First-principles data

At the HSE06 level, MgHgZnSSe2 [Cc] shows a formation energy referenced to the Imm2 phases of Mg2ZnSSe2 and Hg2ZnSSe2 of 0.762 meV atom⁻¹.